{"compound": "Hf0.5Zr0.5O2 in the polar orthorhombic Pca2_1 structure with Gd replacing 12.5% and Ti replacing 6.25% of the cations, charge-balanced by vacancies on 3.12% of the O sites", "system": "stress-free, one quasi-random Hf13Zr13Gd4Ti2O62 cell", "method": "r²SCAN+rVV10", "remark": "not checked against measurements; the polar phase is strongly distorted", "a [Å]": 5.223, "unit-cell dimension along the b axis [Å]": 5.099, "c-axis length [Å]": 5.105}
{"compound": "wurtzite-type Ga0.75Sc0.25N with charge-balanced vacancy concentrations of 2.08% on the cation sublattice and 2.08% on the N sublattice", "system": "stress-free, one quasi-random Ga35Sc12N47 cell", "method": "LDA", "a [Å]": 3.243, "c-axis length [Å]": 5.165}
{"compound": "Pca2₁ ZrO2 with an uncompensated oxygen-vacancy concentration of 3.12% of the O sublattice", "system": "(001) film at -2% biaxial strain, Zr32O62 cell", "method": "LDA", "remark": "not checked against measurements", "a [Å]": 5.108, "unit-cell dimension along the b axis [Å]": 4.917, "c-axis length [Å]": 5.087}
{"compound": "wurtzite BeO with Zn on 50% of the cation sites", "system": "stress-free, one quasi-random Be24Zn24O48 cell", "method": "r²SCAN+rVV10", "remark": "not checked against measurements", "a [Å]": 2.966, "c-axis length [Å]": 4.757}
{"compound": "ZB Ga0.75Sc0.25N containing 12.5% gadolinium (cation basis)", "system": "stress-free, one quasi-random Ga30Sc12Gd6N48 cell", "method": "r²SCAN+rVV10", "remark": "not checked against measurements", "a [Å]": 4.683}
{"compound": "layered hexagonal (held flat) AlN with compensating vacancies on 4.17% of the cation sites and compensating vacancies on 4.17% of the N sites", "system": "stress-free, Al46N46 cell", "method": "LDA", "a [Å]": 3.284, "c-axis length [Å]": 4.108}
{"compound": "HfO2 (polar orthorhombic Pca2₁) doped with La on 12.5% of the cation sublattice and charge-balanced by vacancies on 3.12% of O sites", "system": "stress-free, one quasi-random Hf28La4O62 cell", "method": "HSE06", "remark": "not checked against measurements; the polar phase is strongly distorted", "a [Å]": 5.288, "unit-cell dimension along the b axis [Å]": 5.110, "c-axis length [Å]": 5.159}
{"compound": "zirconium sulfocarbide MAX phase", "method": "r²SCAN", "lattice constant a [Å]": 3.428, "unit cell dimension c [Å]": 12.197, "experimental value": "a = 3.4, c = 12.13 Å (MAX phase)"}
{"compound": "tungsten silicide", "space_group": "I4/mmm, #139", "method": "r²SCAN", "lattice constant a [Å]": 3.213, "unit cell dimension c [Å]": 7.805, "experimental value": "a = 3.22, c = 7.87 Å (body-centered tetragonal, X-ray diffraction)"}
{"compound": "ZrO2 in the polar orthorhombic Pca2_1 structure with La replacing 3.12% and Al replacing 3.12% of the cations, charge-balanced by vacancies on 1.56% of the O sites", "system": "stress-free, one quasi-random Zr30LaAlO63 cell", "method": "LDA", "remark": "not checked against measurements", "a [Å]": 5.212, "unit-cell dimension along the b axis [Å]": 5.004, "c-axis length [Å]": 5.046}
{"compound": "perovskite-phase SrHfO3 with Ba occupying 2 of the Sr sites in 8 formula units", "system": "one quasi-random cell, stress-free, space group P21/m, pseudocubic axes a ≤ b ≤ c", "method": "PBEsol", "remark": "not checked against measurements", "lattice constant a [Å]": 4.087, "length of lattice vector b [Å]": 4.091, "cell length c [Å]": 4.108, "Vf.u. [Å³]": 68.68, "mean bridging-anion bond angle between neighbouring octahedra [deg]": 160.1, "greatest deviation of any interaxial angle from 90° [deg]": 0.1}
{"compound": "calcium and vanadium co-doped AlN, rocksalt phase, at 4.17% and 2.08% of the cation sites, respectively", "system": "stress-free, one quasi-random Al45Ca2VN48 cell", "method": "r²SCAN", "remark": "not checked against measurements", "a [Å]": 4.083}
{"compound": "layered hexagonal (held flat) AlN with B on 8.33% of the cation sites", "system": "clamped to the wurtzite phase's (0001) plane at +3% biaxial strain, one quasi-random Al44B4N48 cell", "method": "r²SCAN+rVV10", "remark": "not checked against measurements", "a [Å]": 3.153, "c-axis length [Å]": 4.372}
{"compound": "Al0.67Sc0.33N (wurtzite), Ga content 16.7% of cation sites", "system": "stress-free, one quasi-random Al24Sc16Ga8N48 cell", "method": "HSE06", "remark": "not checked against measurements", "a [Å]": 3.271, "c-axis length [Å]": 5.053}
{"compound": "vacancy-compensated layered hexagonal Al0.67Sc0.33N (buckling fixed at zero, 6.25 cation% Be, 2.08% of N sites vacant)", "system": "stress-free, one quasi-random Al29Sc16Be3N47 cell", "method": "r²SCAN+rVV10", "remark": "not checked against measurements", "a [Å]": 3.414, "c-axis length [Å]": 4.290}
{"compound": "HfO2 (polar orthorhombic Pca2₁) doped with Sr on 3.12% of the cation sublattice and charge-balanced by vacancies on 1.56% of O sites", "system": "(111) film at +2% biaxial strain, one quasi-random Hf31SrO63 cell", "method": "r²SCAN+rVV10", "remark": "not checked against measurements", "a [Å]": 5.290, "unit-cell dimension along the b axis [Å]": 5.065, "c-axis length [Å]": 5.099}